Simulation summary

Q: What does harmonic transition-state theory on rev-vdW-DF2 give for the dissociation of adsorbed SiH3I into adsorbed SiH3 and I on the Si-terminated (111) surface of C54-phase TiSi2 with 15.4 preadsorbed Si atoms per nm² (simulation cell of 1.36 nm² in the surface plane) (remark: this method missed its lab check on clean surfaces' barriers; the surface itself rearranges; the layer rearranges into a lower form than its reference; the layer is metastable)?
A: The log10 of the site-normalized backward rate constant in s⁻¹ at unit coverages, 300 °C is -4.5.

Q: What does r2SCAN+rVV10 give for wurtzite ZnO with Cd on 25% of the cation sites (stress-free, one quasi-random Zn36Cd12O48 cell, lowest unconstrained path found for polarization reversal in 48 formula units) (remark: not checked against measurements)?
A: The ferroelectric switching barrier is 58.3 meV per formula unit.

Task: estimate the B2GP-PLYP-D3(BJ)//ωB97X-D3(BJ) result for the gas-phase dissociative electron attachment e⁻ + BMe2(OSiH3) → BMe2 + SiH3O⁻ (remark: not checked against measurements).
Answer: reaction threshold energy from thermochemistry at 0 K 3.23 eV

Q: What does PBEsol on r2SCAN geometries give for Sb_Ni substitutional defect in amorphous Zr61Ni39 (mean across local environments, one per site) (remark: not checked against measurements; a learned potential made the glass; some hops end in hardly any well; only 2 sites gave a value; sites were chosen for an easy hop of the host's atom)?
A: The Em into a neighbouring V_Ni is 0.11 eV.

Q: What does r2SCAN+rVV10//rev-vdW-DF2 give for cyclo[CH2CH2CH2CH2CHCH] adsorbed on Ru(10-11) (remark: the same calculation in rev-vdW-DF2 missed its lab check on binding energies)?
A: The Gibbs free energy change on adsorption (harmonic) at 200 °C and 10 Pa is -0.77 eV, the Gibbs free energy change on adsorption (harmonic) at 300 °C and 10 Pa is -0.51 eV and the Gibbs free energy change on adsorption (harmonic) at 400 °C and 10 Pa is -0.24 eV.

Q: What does r2SCAN+rVV10 give for the etch step (*C)3Si(OH) + H2O(g) + H2O(g) → (*C)2Si(OH)2 + *CH + H2O(g) (H2O breaking the Si-C back bond, with a second H2O as the proton's relay) on 4H-SiC(0001) with one OH bonded to every surface silicon atom (periodic slab with a lateral area of 0.98 nm²) (remark: not checked against measurements; a better way to the gas may need less; on the hexagonally stacked one of this polytype's two terraces)?
A: The desorption energy of the gas-phase product is 0.55 eV.

Q: What does optB88-vdW//rev-vdW-DF2 give for the elementary step BHN(C(CH3)(NCH3))(CH3)* → BN(C(CH3)(NCH3))(CH3)* + H* on the (111) surface of copper (remark: not checked against measurements)?
A: The reaction energy at infinite separation of the adsorbed species is 0.02 eV.

Q: What does r2SCAN+rVV10 give for SiMe3(OMe) adsorbed on Si(100)-(2×1), with one Cl on each dimer atom (coverage 0.85 per nm², intact) (remark: not checked against measurements)?
A: The adsorption energy, defined as E(adsorbate/surface) − E(surface) − E(free adsorbate) is -0.36 eV.

Task: estimate the r2SCAN+rVV10 result for a neutral In atom on Ga's site in (2×2) reconstruction of clean GaAs(111)A (1.66 nm² slab cell) (remark: this method missed its lab check).
Answer: segregation energy from the fifth atomic layer to the top atomic layer (negative if favourable) -0.14 eV and relative energy of the impurity in the third vs. the fifth atomic layer (negative if the third is more stable) -0.11 eV

Task: estimate the rev-vdW-DF2 result for subsurface interstitial N under the Mo(110) surface (the most weakly bound atom of an adsorbed layer of 5.3 N atoms/nm² (3 per cell), with the others left on the surface, most stable site up to 2.15 Å deep) (remark: this method missed its lab check on pure metals).
Answer: ΔE vs. N(ads) 1.31 eV

Task: estimate the r2SCAN-D4//ωB97X-D3(BJ) result for the gas-phase dissociative ionization e⁻ + MoO2Cl2(NMe3) → MoOCl2(NMe3) + O⁺ + 2 e⁻ (remark: not checked against measurements; a ground state's spin is unsure).
Answer: reaction threshold energy from thermochemistry at 0 K 19.63 eV

Q: What does ωB97X-D3(BJ) give for the protolysis reaction PtCl2(CO)2(g) + HN(CH3)2(g) → Pt(N(CH3)2)Cl(CO)2(g) + HCl(g)?
A: The r(Pt–Cl) of the reacting bond in the first reactant is 2.28 angstrom, the BO_Mayer(Pt–Cl) of the reacting bond in reactant 1 is 0.81, the Hirshfeld charge q_Pt in reactant 1 is 0.33 e, the bond distance d(H–N) (reactant 2, reacting bond) is 1.01 angstrom and the Mayer bond order of the second reactant's reacting hydrogen–nitrogen bond is 0.98.